{"formula": "a free-standing (100) film of 6 cation layers cut from α-PbO2-type (Pbcn) SnO2", "case": "indexed on a 4.7 × 5.7 × 5.2 Å cell, with 2 HF taken up on each face per 30 Å² cell", "xc": "r2SCAN+rVV10", "remark": "not checked against measurements", "surface stress along the 5.23 Å cell edge (tensile positive) [N/m]": -0.57, "diagonal component of the surface stress tensor perpendicular to the 5.23 Å lattice vector (tension taken as positive) [N/m]": 0.88, "abs. shear surface stress (along the 5.23 Å cell axis) [N/m]": 0.00}